DFT results

compound, symmetry, case, functional, remark, electron effective mass [m_e]
Ba2MnS3, Pnma, -, DFT (PBEsol), not the ground state, 1.31
ZrS3, Cmcm, under 3 GPa pressure, GFN1-xTB (tight binding), doubtful: it relaxed to a cell whose proportions differ from the given one's by over 8%, 0.38
SOI2, P21/m, lattice fixed to that of SOBr2, v2-sregTM, -, 1.30
C8H12, C2/c, under 4 GPa pressure, GLLB-SC, -, 1.16